Simulation summary

Compound  Space group  System  Method  Remark  Formation energy [eV atom⁻¹]
Th2FeReB8  Amm2  -  r²SCAN  -  -0.5
Ge2SiN4  Cc  -  PBE  -  -0.3
Y2GeSiO7  Cm  -  optB86b-vdW  doubtful: it includes the strain energy of another functional's geometry  -3.1
Sn2Ge2AsS2Cl  Pm  -  rev-vdW-DF2  -  -0.4
ordered Ge1.5Sn0.5SiN4  C2  -  PBEsol  -  -0.4
ordered Al0.25Ga0.75Te  -  isolated sheet  PET-OMat-S+D3(BJ) (machine-learned potential)  -  -0.2
Al3P2As  Cm  -  r2SCAN+D3(BJ)  doubtful: it includes the strain energy of another functional's geometry  -0.7
Ni3Pd5Ag2Cu2In4  Cm  -  AM05  doubtful: it includes the strain energy of another functional's geometry  -0.2
AlW2Mo3  Pm  -  SevenNet-0 (machine-learned potential)  -  -0.1
Ga2In2AsSb3  Cm  -  PBEsol  -  -0.1
Si2CGe  R3m  -  PBEsol  -  0.4
HfSn3Zr4S16  C2/m  -  PBE+D3(BJ)  -  -1.2